Computed values

O-vacancy defect near the interface between Al2SiO5 and GaN(0001), 4.8 Å into amorphous Al2SiO5 from interface 2 (N face, (000-1), of GaN), site bonded to 3 Al | HSE06 (remark: one site in one model; one charge is only metastable; includes a wider rearrangement of the stack; not converged with the cell's size; a lower structure may be missing; this method missed its lab check; includes rebonding) | defect transition level above the valence band of GaN for charge +1 → +2, without lattice relaxation after the transition: 1.40 eV | lattice relaxation energy following the vertical +1 → +2 transition: 3.73 eV | mass-weighted distortion ΔQ (+2/+1): 18.1 amu^½ Å